First-principles data

B3LYP-D4/C-PCM gives the wet-etch step in which aqueous HF cleaves the Si-H bond on silicon (modeled as the cluster SiH(SiH3)2-H) (explicit solvation by 6 further H2O, 1 mol dm⁻³ etchant, by an associative mechanism) (remark: this method missed its lab check) a G(top) − G(bottom) at 25 °C for the two points that set the ωB97M-V barrier of 100.2 kJ/mol.